First-principles data

Al2 Sn2 Sr3 in Immm, no. 71, r2SCAN-optimized geometry with lattice parameters a < b < c by HSE06 => v_F (Fermi-surface average) 5.59 ×10⁵ m/s
LaPdSb2 in P4/nmm, r2SCAN structure by HSE06 (remark: without dispersion, so weakly bound layers or chains may lie too far apart) => v_F (Fermi-surface average) 6.42 ×10⁵ m/s
In1 Mg1 Y1 in P-62m, no. 189, crystal structure from r2SCAN by LAK => v_F (Fermi-surface average) 4.92 ×10⁵ m/s
Ca1 Ge2 Rh2 in I4/mmm, no. 139, crystal structure from r2SCAN by r2SCAN => v_F (Fermi-surface average) 7.15 ×10⁵ m/s
Rh1 Se2 in Pnma, no. 62, r²SCAN geometry, b < c < a setting by r²SCAN + spin-orbit coupling (remark: it has a gap, or nearly one, in some functional, so may be no metal) => v_F (Fermi-surface average) 1.70 ×10⁵ m/s
Ir1 La4 Mg1 in F-43m, no. 216, crystal structure from r2SCAN by HSE06 => v_F (Fermi-surface average) 2.23 ×10⁵ m/s
LaNiSn in Pnma, r2SCAN structure, axes b < c < a by PBEsol => v_F (Fermi-surface average) 3.05 ×10⁵ m/s
Pt1 Sc1 Zn1 in Cmcm, no. 63, structure optimized with r2SCAN, axes chosen so that b > c > a by r²SCAN + spin-orbit coupling => v_F (Fermi-surface average) 6.09 ×10⁵ m/s
HfBe5 in P6/mmm, r2SCAN structure by HSE06 => v_F (Fermi-surface average) 6.15 ×10⁵ m/s
Al1 Ge1 Y1 in Cmcm, no. 63, structure optimized with r2SCAN, axes chosen so that b > c > a by PBEsol => v_F (Fermi-surface average) 6.97 ×10⁵ m/s
Nb1 O1 in Pm-3m, no. 221, crystal structure from r2SCAN by LAK => v_F (Fermi-surface average) 6.61 ×10⁵ m/s
Ge1 N2 Sr2 in Cmce, no. 64, r2SCAN-optimized geometry with lattice parameters a < b < c by r²SCAN + spin-orbit coupling (remark: its Fermi surface is small, so slight doping could change this greatly) => v_F (Fermi-surface average) 3.15 ×10⁵ m/s